DFT results

Within DFT (PBE), ZrHfTi₂O₈ [P1̄] is found to have a mean separation ⟨d⟩ between hafnium and its 6 closest neighbors of 2.085 Å.
Hf₃CN₂ [P2₁/m] was studied in r2SCAN meta-GGA, where its mean separation ⟨d⟩ between hafnium and its 6 closest neighbors equals 2.278 Å.
Hf3SnZr4S16 [C2/m] was studied in PBE+D3(BJ), where its mean separation ⟨d⟩ between hafnium and its 6 closest neighbors equals 2.539 Å and its mean separation ⟨d⟩ between tin and its 6 closest neighbors equals 2.580 Å.
HfZrTi4N6 [C2] was studied in DFT (PBEsol), where its mean separation ⟨d⟩ between hafnium and its 6 closest neighbors equals 2.179 Å and its mean separation ⟨d⟩ between zirconium and its 6 closest neighbors equals 2.208 Å.
Within DFT (PBEsol), Sn₂Ge₂HfSi₃O₁₆ [Pmm2] is found to have a mean separation ⟨d⟩ between hafnium and its 6 closest neighbors of 2.027 Å.
Within r2SCAN meta-GGA, Hf₂GeSiO₈ [C2/m] is found to have a mean separation ⟨d⟩ between hafnium and its 6 closest neighbors of 2.054 Å.
Within r2SCAN meta-GGA, Ba₂SrHfTi₂O₉ [Cmmm] is found to have a mean separation ⟨d⟩ between hafnium and its 6 closest neighbors of 2.055 Å.
Within PBE+D3(BJ), WHfMoReSe₈ [Pmm2] is found to have a mean separation ⟨d⟩ between hafnium and its 6 closest neighbors of 2.626 Å.
Hf₂Al₃NbC₆ [C2] was studied in DFT (PBE), where its mean separation ⟨d⟩ between hafnium and its 6 closest neighbors equals 2.267 Å and its mean separation ⟨d⟩ between aluminum and its 6 closest neighbors equals 2.220 Å.
Within PBE+D3(BJ), HfSnCl₈ [P2] is found to have a mean separation ⟨d⟩ between hafnium and its 6 closest neighbors of 2.481 Å and a mean separation ⟨d⟩ between tin and its 6 closest neighbors of 2.496 Å.
Within PBE+D3(BJ), Hf2ZrS4Se2 [Cm] is found to have a mean separation ⟨d⟩ between hafnium and its 6 closest neighbors of 2.593 Å and a mean separation ⟨d⟩ between zirconium and its 6 closest neighbors of 2.581 Å.
Within r2SCAN meta-GGA, HfWO₅ [Pm] is found to have a mean separation ⟨d⟩ between hafnium and its 6 closest neighbors of 2.076 Å.
Within DFT (PBEsol), HfSnSi2O8 [Immm] is found to have a mean separation ⟨d⟩ between hafnium and its 6 closest neighbors of 2.043 Å.
HfTiN₂O [Cc] was studied in DFT (PBE), where its mean separation ⟨d⟩ between hafnium and its 6 closest neighbors equals 2.182 Å.
Within DFT (PBEsol), cadmium hafnate [Cm] is found to have a mean separation ⟨d⟩ between hafnium and its 6 closest neighbors of 2.113 Å.
Within DFT (PBEsol), Hf₃VO₈ [C2/m] is found to have a mean separation ⟨d⟩ between hafnium and its 6 closest neighbors of 2.077 Å.
Within DFT (PBEsol), HfGeZrTiO8 [P2] is found to have a mean separation ⟨d⟩ between hafnium and its 6 closest neighbors of 2.053 Å and a mean separation ⟨d⟩ between germanium and its 6 closest neighbors of 1.920 Å.
HfTiZrSe4Te2 [Cm] was studied in r2SCAN+D3(BJ), where its mean separation ⟨d⟩ between hafnium and its 6 closest neighbors equals 2.758 Å and its mean separation ⟨d⟩ between titanium and its 6 closest neighbors equals 2.683 Å.